Computed values

compound  symmetry  theory  result
(113) orthorhombic ordered Ta₀.₅Nb₀.₅ surface  #65  r²SCAN  work function 3.87 eV
Ta8SiBSb4H2  I422  r²SCAN  volume 16.7 Å³/atom